Simulation summary

1. a-InGaZnO (In:Ga:Zn = 2:3:1), O atom (bonded to 3 Ga; 2.48 Å from the defect) at an O vacancy holding two H (charge 0; as two H on metals; the missing O was bonded to 1 In and 2 Ga; nearest metals In at 1.9 Å, Ga at 2.0 Å, Ga at 2.5 Å, Ga at 3.2 Å and Ga at 3.6 Å): DFT-r2SCAN (remark: such values missed their lab check; a learned potential made the glass; includes a lasting rearrangement of the glass) C_Q(¹⁷O) 3.48 MHz, quadrupolar asymmetry 0.76
2. CoCl2(10-14) surface, reaction Co* + 2 Cl* + N2H4(g) → Co vacancy + CoCl2(N2H4)(g) at a top Co atom (originally bonded to 5 Cl), cell area 1.49 nm²: HSE06-D3(BJ)//r²SCAN+rVV10 (remark: not checked against measurements) total reaction energy per atom removed 1.75 eV
3. O vacancy near the interface of a-SiO2 on ML MoS2, 2.5 Å into the amorphous SiO2 from interface 1, total charge 0, reaction: Si-Si + NH3 → Si-NH2 + H-Si: r²SCAN+rVV10 + transition-state theory with a kT/h prefactor (remark: one path at one site in one model; not checked against measurements) log10 of the ZPE-corrected forward rate constant in s⁻¹ at 125 °C -4.0, log10 of the ZPE-corrected forward rate constant in s⁻¹ at 400 °C 3.1, log10 of the reverse-reaction rate per second with zero-point vibrational energy correction, 125 °C -22.9, log10 of the reverse-reaction rate per second with zero-point vibrational energy correction, 400 °C -8.0
4. TaN (#187), I at a vacancy trap on the N sublattice, I coordinated by 6 Ta and 8 N, vacancy formation energy included, I referenced to I2 gas and removed N to elemental N: DFT-r2SCAN (remark: not checked against measurements; the small cell strains the trapped impurity, raising its energy) solution energy E_sol excluding zero-point energy 12.80 eV, zero-point-corrected energy of solution ΔE_sol 12.85 eV
5. In-Ga-O in the amorphous phase (In:Ga at. ratio 1:5), O atom (bonded to 3 Ga; 2.84 Å from the defect) at an O vacancy with two H 4.2 and 7.2 Å away (charge +2; as one H on metal and a hydroxyl; the missing O was bonded to 3 Ga; the metals nearest to the vacant site are Ga at 1.9 Å, Ga at 2.2 Å, Ga at 2.3 Å, Ga at 3.0 Å and Ga at 3.0 Å): DFT-r2SCAN (remark: not checked against measurements; a learned potential made the glass; without the cell's charged background, about 0.2 eV higher per unit of positive charge; with the core hole its sign may differ) O 1s XPS binding energy shift (initial-state approximation) referenced to the mean of all O sites in the defect-free film 0.64 eV, initial-state O 1s core-level binding energy shift relative to the same atom in the defect-free structure 0.29 eV
6. clean Ag(111), ordered monolayer of the carboxylic acid C12H25NO2 (R-COOH → RCOO* + ½ H2, R = 11-aminoundecyl), grafting density 3.97 molecules/nm², 2 per simulation cell: rev-vdW-DF2 (remark: this kind of calculation missed its lab check; such tilts were far too large) mean θ_tilt (tail axis to surface normal) 50 degrees
7. Ga-Zn-O in the amorphous phase (Ga:Zn at. ratio 1:2), O atom (bonded to 1 Ga and 3 Zn; 2.94 Å from the defect) at an O vacancy holding one H (charge +1; as H on metal; the missing O was bonded to 1 Ga and 3 Zn; nearest metals Zn at 1.7 Å, Zn at 2.3 Å, Zn at 2.5 Å, Zn at 2.6 Å and Ga at 3.3 Å): LAK on r²SCAN geometries (remark: such values missed their lab check; a learned potential made the glass; includes a lasting rearrangement of the glass) C_Q(¹⁷O) -0.78 MHz
8. surface reaction N2O_ads → NO_ads + N_ads on Mo(110) with 8.9 × 10¹⁴ cm⁻² of preadsorbed Cl, A = 1.12 nm²: optB88-vdW//rev-vdW-DF2 (remark: not checked against measurements; the layer rearranges into a higher form than its reference, and a lower one may exist; an adsorbed state may be short-lived) energy change of the surface reaction, each species adsorbed on its own -1.58 eV
9. the gas-phase oxygen transfer IrCl3 + N2O → IrOCl3 + N2: PBE0-D3(BJ)//ωB97X-D3(BJ) (remark: the same calculation in ωB97M-V missed its lab check on transition metals' reaction enthalpies; strong spin-orbit coupling is left out) enthalpy change of the reaction at 298 K -164.4 kJ mol⁻¹
10. bixbyite (Ia-3) In2O3 with a hydroxylated (111) face carrying bridging OH at an areal density of 3.4 nm⁻², O atom (in HO2; bonded to H and O, and to In of the surface) of the adsorbed product of the step OH* + H2O2 → OOH* + H2O, θ = 0.56 nm⁻²: r²SCAN ΔSCF on r²SCAN+rVV10 geometries (remark: the product may have lower forms; less sure, as electrons probably drifted into a level that the hole pulls down) BE(O 1s) relative to E_vac of the surface prior to adsorption (single-line experimental calibration) 538.22 eV, E_B(O 1s) − E_B(substrate O 1s) 4.35 eV, final-state contribution to the O 1s core-level shift relative to the substrate peak 1.24 eV
11. β-Si3N4, substitutional carbon impurity at the silicon site (C_Si), spin magnetic moments of 1 and 0 μB in charge states -3 and -4, respectively: DD-r²SCAN (remark: one charge is never the lowest (negative U); it has rearranged away from the named sites; the same atoms are lower as another defect; an unsure charge correction; the carrier changes its orbital on the way; such barriers missed their lab check, and real ones can be far lower) ΔE_b for electron capture, q = -3 (classical, from potential energy curves along the configuration coordinate) 0.51 eV, electron capture barrier from Marcus theory (initial charge state -3) 0.16 eV, hole capture barrier from Marcus theory (initial charge state -4) 1.79 eV
12. a free-standing (111) film of 6 cation layers cut from polar orthorhombic (Pca21) ZrO2, polar axis c, with 1 × (OH⁻ added on the positive face and H⁺ added on the negative face), doped with 1 Ge for Zr per 46 Å² cell, dopants in the outermost cation layer at the polarization's negative face: one-shot HSE06 on r²SCAN+rVV10 orbitals and geometries (remark: the same calculation in r2SCAN+rVV10 missed its lab check; includes a lasting rearrangement of the host) Ge segregation energy relative to the film center, negative when favorable -0.536 eV per Ge
13. a-InGaZnO (In:Ga:Zn = 5:1:3), In atom (bonded to 6 O; 2.62 Å from the defect) at two interstitial H from a split H2 (charge 0; as one H on metal and a hydroxyl; the metals nearest to either H are Zn at 1.7 Å, Zn at 2.0 Å, In at 2.5 Å, In at 2.6 Å and In at 2.6 Å): DFT-r2SCAN (remark: not checked against measurements; a learned potential made the glass; with the core hole its sign may differ) In 1s XPS binding energy shift (initial-state approximation) referenced to the mean of all In sites in the defect-free film -0.23 eV, initial-state In 1s core-level binding energy shift relative to the same atom in the defect-free structure 0.00 eV
14. low-density amorphous InGaZnO4 (4.75 g/cm³) with one O atom replaced by F, mean over sites, E_F = E_c, versus ½F2 and ½O2: DD-PBE0 (remark: a learned potential made the glass; not checked against measurements) formation energy of the defect in the +1 charge state -0.03 eV
15. alpha-Al2O3 (R-3c), La on Al's site next to Zr on Al's site, charge -1, spin 1, about C1 symmetry, nucleus: Al with 6 O at 1.83 to 2.03 Å, 3.53 Å from the atom with the most spin: DFT-HSE06 (remark: the isotropic part lacks core polarization) a_iso(²⁷Al) 10.8 MHz, ²⁷Al anisotropic hyperfine constant b (A∥ = a + 2b) 0.64 MHz
16. transition state of the gas-phase protolysis NbH3Cp2 + HCl → NbH2Cp2Cl + H2, on the singlet surface: ωB97X-D3(BJ) forming H–H bond length 0.78 Å, forming H···H Mayer bond order 0.81
17. monoclinic HfO2 (#14), defect pair of a substitutional tantalum impurity at the hafnium site and a substitutional aluminum impurity at the hafnium site (Ta_Hf–Al_Hf), charge -1, spin 1/2, about C1 symmetry, nucleus: O with 1 Ta at 2.02 Å and 2 Hf at 2.09 to 2.12 Å, 2.02 Å from the atom with the most spin: DFT-HSE06 local p-channel spin population (PAW-sphere projection) 0.001 electrons
18. bare RuAl(110), surface Ru atom (bonded to 6 Al and 4 Ru, and to 2 C and Ni of the adsorbate; 0.2 Å above the adsorbate-free surface's top heavy atom; one of 2 alike) beside intact adsorbed NiCp2, coverage 1.00 per nm²: PBEsol ΔSCF on r²SCAN+rVV10 geometries (remark: its lab check passed, but had no case like this; partly dissociated, with a bond stretched by over 18%) E_B(Ru 3d5/2) − E_B(substrate Ru 3d5/2) 0.28 eV
19. Ga-Zn-O in the amorphous phase (Ga:Zn at. ratio 5:1), Ga atom (bonded to 6 O; 3.92 Å from the defect) at interstitial H (charge +1; as a hydroxyl; nearest metals Ga at 2.3 Å, Ga at 2.8 Å, Ga at 2.9 Å, Zn at 2.9 Å and Ga at 3.1 Å): DFT-r2SCAN (remark: such values missed their lab check; a learned potential made the glass) gallium-71 quadrupolar coupling C_Q 4.9 MHz, quadrupolar asymmetry 0.53
20. Ti2AlN (P63/mmc), MAX-phase structure, in tension along [0001], other stresses relaxed: DFT-r2SCAN volumetric strain at a tensile strain of 15% 10.8 %, volumetric strain at a tensile strain of 17.5% 12.8 %, volumetric strain at a tensile strain of 20% 15.1 %, volumetric strain at a tensile strain of 22.5% 17.3 %, volumetric strain at a tensile strain of 25% 19.7 %
21. F on O's site in amorphous Ga2O3, at an O site originally bonded to Ga at 1.83 Å, Ga at 1.91 Å, Ga at 1.92 Å: HISS (remark: a learned potential made the glass; not checked against measurements; one site in one model) Fermi level, counted upwards from the conduction band minimum, at which the ion takes two electrons and parts into a neutral O vacancy and a distant ion (charge +1) -0.66 eV
22. Mo2C (Pbcn), Rh migration by the vacancy mechanism, on Mo's site, paired with a vacancy of Mo, axes a < c < b: DFT-r2SCAN (remark: not checked against measurements; activation energies built on it missed their lab check) migration barrier E_m (∥ [001]) 2.78 eV, upper-bound migration barrier for diffusion in the (010) plane 2.91 eV, E_m (3D), upper bound 2.98 eV
23. splitting of surface-bound SiH2I2 into adsorbed SiH2I and one iodine adatom on the silicon-terminated (110) face of Mo3Si precovered with 8.9 chlorine atoms per square nanometer, A = 1.35 nm²: rev-vdW-DF2 (remark: the layer rearranges into a higher form than its reference, and a lower one may exist) transition-state Si–I bond length for the bond being broken 2.82 Å, rigid-slab imaginary frequency at the first-order saddle point, given as a positive number 112 cm-1, net Bader charge on the adsorbate in the activated complex 0.10 e, ZPE difference between transition state and initial state -0.03 eV
24. Al3Pd2 (#164), nitrogen interstitial (N_i), with one Pd atom displaced off-site: LAK + defect scattering theory (remark: not checked against measurements; less reliable, as a host atom has left its site) average residual resistivity per at.% over crystal directions, dilute limit 34.0 μΩ cm per at.%